Computed values

r2SCAN+rVV10 shifted to the HSE06 gap run on LiHgOCl (Pmma) finished: refractive index at long wavelengths = 1.96, electronic permittivity = 3.84, refractive index at 589 nm = 2.01, birefringence at long wavelengths = 0.175, birefringence at 589 nm = 0.194, Abbe number = 24
r2SCAN+U shifted to the HSE06 gap run on SrCrReO6 (P312) finished: refractive index at long wavelengths = 2.23, electronic permittivity = 4.95, refractive index at 589 nm = 2.39, birefringence at long wavelengths = 0.203, birefringence at 589 nm = 0.295, onset of direct absorption at 1 per μm = 2.72 eV
r2SCAN+rVV10 shifted to the HSE06 gap run on LaYO2I2 (P4mm) finished: refractive index at long wavelengths = 2.10, electronic permittivity = 4.42, refractive index at 589 nm = 2.16, birefringence at long wavelengths = 0.094, birefringence at 589 nm = 0.104, Abbe number = 27
r2SCAN shifted to the HSE06 gap + spin-orbit coupling run on Ca2ZnBiAs (P21/m) finished: refractive index at long wavelengths = 3.47, electronic permittivity = 12.0, refractive index at 589 nm = 3.93, birefringence at long wavelengths = 0.769, birefringence at 589 nm = 0.793, onset of direct absorption at 1 per μm = 0.76 eV